First-principles data

CaNi2Zn3 (space group P6/mmm), r2SCAN structure by r2SCAN + Boltzmann transport with a constant mean free path (remark: this method missed its lab check; may not be converged; so anisotropic that a polycrystal's value can lie far from the mean) => effective carrier density derived from the magnitude of the averaged Hall coefficient at 295 K 5.14 ×10²² cm⁻³, carrier Hall mobility normalised to a mean free path of 1 nm at 295 K 0.986 cm²/(V s)
4H-SiC (space group P63mc), Ni on Si's site, on the hexagonal site of Si, net spin 3 μB at charge -1 and 2 μB at charge -2 by HSE (remark: such barriers missed their lab check, and real ones can be far lower) => Marcus barrier for electron capture in charge state -1 0.27 eV
β-trisilicon tetranitride (space group P6_3/m, hexagonal), silicon-on-nitrogen antisite defect next to a nitrogen vacancy defect, N sites with 3 Si ligands, mean bond length 1.74 Å, and 3 Si ligands, mean bond length 1.74 Å, net spin moment 1 μB when the charge is -1 and 0 μB when it is -2 by r2SCAN + one-dimensional multiphonon theory with HSE06 coupling (remark: one charge is never the lowest (negative U); depends on where the coupling is taken; such values missed their lab check badly, and real capture can be far faster) => σ_n (direct multiphonon, 300 K, q = -1) 1e-21 cm²
an extra Co atom in amorphous SiOCN with 11% H, charge +2, Fermi level at mid-gap, mean over cells' lowest sites by r²SCAN (remark: not checked against measurements; the glass is a bond-switching model) => solution energy with bulk cobalt as the reference state 4.26 eV, solution energy relative to a free Co atom -0.37 eV
interstitial Ru in a-Si:H with 10 at.% H, most stable site in each amorphous cell, cell-averaged by DD-PBE0 on r2SCAN geometries (remark: not checked against measurements; a learned potential made the glass; an electronic state is unsure) => ε(0/−1) − E_v 0.89 eV
Ru(0001), with a quarter layer of O in hcp hollows (2×2), Cl atom (bonded to Ru of the surface; one of 3 alike) of reacted SnCl4 (split into Cl3Sn (on O and Ru) and Cl (on Ru)), coverage 0.99 per nm² by r2SCAN+rVV10 (remark: other products may be lower) => chlorine–ruthenium bond distance to the surface 2.46 Å, perpendicular height above the outermost heavy atom of the adsorbate-free substrate 1.3 Å
gas-phase reaction TiCl3(NHEt) → TiCl3 + NHEt by a collision-limit estimate on PBE0-D3(BJ) (remark: not checked against measurements) => upper limit of log10 k∞ (k∞ in s⁻¹) at 200 °C -15.0, upper limit of log10 k∞ (k∞ in s⁻¹) at 300 °C -9.0, upper limit of log10 k∞ (k∞ in s⁻¹) at 400 °C -4.9
a-InGaZnO4 (cooling rate 270 K/ps), 24 Ga atoms, no defects, quench #6 by HSE06 on r2SCAN geometries (remark: such values missed their lab check; a learned potential made the glass) => ⁷¹Ga C_Q magnitude averaged over all sites 17.2 MHz, mean absolute ⁷¹Ga quadrupolar coupling constant C_Q over the 18 sites coordinated by 4 O atoms 18.1 MHz, mean absolute ⁷¹Ga quadrupolar coupling constant C_Q over the 5 sites coordinated by 5 O atoms 16.1 MHz
hydroxylated (0001) surface of α-Al2O3 at a bridging OH coverage of 15.3 nm⁻², band of the O-H stretch of hydrogen-bonded OH bonded to two Al and Hf (2 modes per cell) at the reacting site before the step O-HfCl3* + H2O → O-HfCl2(OH)* + HCl (earlier: HfCl4 binds at O-H and loses Cl as HCl), cell area 1.4 nm² by r2SCAN+rVV10 (remark: not checked against measurements) => surface-normal component of the infrared intensity per cell 12 km/mol
an isolated pair of neutral N and Mg atoms, lowest electronic state found, spin-unrestricted by scalar-relativistic r2SCAN => N↑ − N↓ at 0.07 Å separation 1, N↑ − N↓ at 0.1 Å separation 1, N↑ − N↓ at 0.125 Å separation 1, N↑ − N↓ at 0.15 Å separation 1, N↑ − N↓ at 0.2 Å separation 1, N↑ − N↓ at 0.25 Å separation 1
Hf on the Al site at the 180° domain boundary on the (10-10) plane in wurtzite AlN, IDB* (zigzag), biaxial (0001) strain of +4%, defect charge state +1, areal density on the wall 1/(94 Å²), wall motion with no bowing or kinks allowed by HSE06 on r2SCAN+rVV10 geometries (remark: not checked against measurements) => clean-wall barrier for an equal wall area 1.975 eV
WCl5 + SiH4 → W(SiH3)Cl4 + HCl (silylation, gas phase) by CCSD(T)//ωB97X-D3(BJ) (remark: not checked against measurements; strong spin-orbit coupling is left out; its basis overbinds saddles with such heavy atoms, so the barrier is probably too low) => H(TS) − H(separated reactants) at 298 K on the doublet (S = 1/2) surface 107.2 kJ mol⁻¹
clean Rh(111) surface by RPBE on r2SCAN+rVV10 geometries => workfunction 4.97 eV
SiH3 adsorbate on Mo(321) by optB88-vdW//rev-vdW-DF2 (remark: the same calculation in rev-vdW-DF2 missed its lab check) => E_form using SiH4 gas and H2 gas as references -2.24 eV
Zn(C2H5) adsorbate on W(110) by RPBE//rev-vdW-DF2 (remark: the same calculation in rev-vdW-DF2 missed its lab check) => formation energy relative to Zn(s), CH4(g) and H2(g) 1.05 eV
RuCpEt(CO)2 adsorbed on TiN(111), with a full layer of O in the places of the next N, and H on one O in three, coverage 1.08 per nm², intact by rev-vdW-DF2 (remark: not checked against measurements; an idealized termination) => adsorption energy (negative if bound) -0.81 eV
the gas-phase dissociative ionization e⁻ + CoMe(CO)4 → Co(CO)4⁺ + CH3 + 2 e⁻ by PBE0-D3(BJ)//ωB97X-D3(BJ) (remark: not checked against measurements; the double hybrid and the other functionals disagree; a ground state's spin is unsure) => thermodynamic threshold energy at 0 K 8.97 eV
t-phase Hf0.5Zr0.5O2 (space group P42/nmc) with 12.5 cation% Ti, fully relaxed Hf14Zr14Ti4O64 supercell, one special quasi-random structure by GGA-PBEsol (remark: not checked against measurements; the tetragonal cell is distorted, and is tetragonal only on average) => ε_∞ (mean) 5.52
clean Si(001)-2×1, strained by −1.5% in its plane, reaction Sb (second layer) + Si (top layer) → Sb (top layer) + Si (second layer) (direct exchange between the top two layers; the two bonded atoms swap places directly, with no adatom or vacancy to help), 2.29 nm² cell by r2SCAN+rVV10 (remark: not checked against measurements) => ΔE_rxn -1.31 eV
gas-phase dissociative ionization e⁻ + ZnMe(nPr) → Zn(nPr) + CH3⁺ + 2 e⁻ by B2GP-PLYP-D3(BJ)//ωB97X-D3(BJ) (remark: not checked against measurements) => thermodynamic threshold energy at 0 K 12.77 eV
Ge(100)-p(2×2) + 6.3 HF/nm², adsorbed on the bare buckled-dimer surface, 1.28 nm² surface cell by r2SCAN+rVV10 (remark: a rebuilt layer, which a real surface needn't reach; from a provisional projection) => baseline mean ICOHP per surviving Ge–Ge back bond, prior to modification, surface Ge that goes on to bond 1 added H -4.80 eV, mean ICOHP per intact Ge–Ge back bond in the modified surface, surface Ge carrying 1 added H -5.15 eV
Ge-Ge bond oxidation by aqueous peracetic acid (Ge cluster model Ge(GeH3)2F-GeH3), 3 additional explicit water molecules, 1 M etchant, single-step oxidation by ωB97M-V/SMD//B3LYP-D4 (remark: this method missed its lab check; the change with temperature is unreliable; probably too high, as this functional overestimates saddles with a long O-O bond; ωB97M-V's barriers for Ge and SiGe are far above those from measured etch rates) => overall free-energy barrier ΔG‡ (80 °C, largest climb from the reactants or any earlier minimum) 138.4 kJ mol⁻¹, log10 of the per-bond transition state theory rate in s⁻¹ at 80 °C in 1 M etchant -7.6
In-Ga-Zn oxide (amorphous, 2:2:1 metal atomic ratio), Zn atom (bonded to 4 O at 1.90 to 2.13 Å), no defects, quench #5 by HSE06 on r2SCAN geometries (remark: such values missed their lab check; a learned potential made the glass) => QCC C_Q for Zn-67 -36.2 MHz
La-substituted m-phase Hf0.75Zr0.25O2 (P21/c) with a La cation fraction of 6.25% and a compensating O-vacancy fraction of 1.56%, fully relaxed Hf23Zr7La2O63 supercell, one special quasi-random structure by r2SCAN+rVV10 => effective coordination number of O 3.4, mean interatomic distance from O to its bonded neighbors 2.137 Å